First-principles data

When mercury nitride (HgN$_3$) (P2$_1$/c, no. 14) is calculated with r2SCAN+rVV10, the magnitude of the lattice energy is 213.7 kJ/mol.

When C$_6$N$_4$S$_2$Cl$_2$ (P2$_1$/c, no. 14) is calculated with r2SCAN+rVV10, the magnitude of the lattice energy is 118.5 kJ/mol.

We ran r2SCAN+rVV10 on C$_4$H$_6$ON$_2$S$_2$ (P$\bar{1}$, no. 2) and found that its magnitude of the lattice energy is 111.7 kJ/mol.

We ran r2SCAN+rVV10 on B$_2$C$_{18}$O$_4$F$_{12}$ (P2$_1$/c, no. 14) and found that its magnitude of the lattice energy is 226.4 kJ/mol.

When C$_4$N$_4$Te (P2$_1$2$_1$2$_1$, no. 19) is calculated with r2SCAN+rVV10, the magnitude of the lattice energy is 143.9 kJ/mol.

We ran r2SCAN+rVV10 on P$_4$O$_3$S$_6$ (P2$_1$/m, no. 11) and found that its magnitude of the lattice energy is 119.5 kJ/mol.

We ran r2SCAN+rVV10 on C$_4$O$_2$S$_4$ (P2$_1$/c, no. 14) and found that its magnitude of the lattice energy is 101.3 kJ/mol.

When C$_6$H$_4$B$_2$N$_2$SeCl$_6$ (C2/c, no. 15) is calculated with r2SCAN+rVV10, the magnitude of the lattice energy is 154.3 kJ/mol.

We ran r2SCAN+rVV10 on N$_3$SO$_2$F (Cc, no. 9) and found that its magnitude of the lattice energy is 62.2 kJ/mol.